Calculated properties

r2SCAN+U+rVV10 predicts that trigonal CeMnI6 in P-31m, No. 162 has a number of 5d electrons per cerium atom in filled states of 2.2, a number of 4f electrons per cerium atom in filled states of 1.1, an occupied Ce 4f band centre relative to the VBM of -0.81 eV, a number of 3d electrons per manganese atom in filled states of 5.3, an occupied Mn 3d band centre relative to the VBM of -3.85 eV and a number of 5p electrons per iodine atom in filled states of 5.3.